Calculated properties

Formula, Space group, Case, Theory, Remark, Highest-frequency Γ mode without LO–TO splitting [1/cm]
C6H4Br2O2Se, Pc, pressurized to 1 GPa, r2SCAN+D3(BJ), without LO-TO splitting, 3156
Fe7 Ti2, Fmmm, -, MACE-MPA-0 (machine-learned potential), without LO-TO splitting, 340
Mo3 Nb4 W2, P-3m1, -, PET-OMat-S (machine-learned potential), without LO-TO splitting, 237
Au1 Cu2 Hg1, I-4m2, -, DFT-PBEsol, without LO-TO splitting, 163
Ni5 Si2 Y2, P4/mmm, -, SevenNet-l3i5 (machine-learned potential), without LO-TO splitting, 383
Ni5Al4Ge, P4/mmm, -, MACE-MPA-0 (machine-learned potential), without LO-TO splitting, 345
Ga5 Zr3, Pmmm, -, SevenNet-l3i5 (machine-learned potential), doubtful: it relaxed to a cell whose proportions differ from the given one's by over 8%; without LO-TO splitting, 213
In2 Rh2 Sn1, P-3m1, -, DFT-PBEsol, without LO-TO splitting, 201
Mo4IrCoSi2, P-4m2, -, DFT-PBEsol, without LO-TO splitting, 312
Al2 Cd1 Mn1, I4/mmm, -, DFT (LDA), not the ground state; without LO-TO splitting, 347
antiperovskite La3InN, Pm-3m, "(001)-plane biaxial strain: +4.5%, cell clamped out of plane", PET-OMat-S (machine-learned potential), without LO-TO splitting, 280
Zr6GeSb, Pm-3, -, MACE-MPA-0 (machine-learned potential), without LO-TO splitting, 204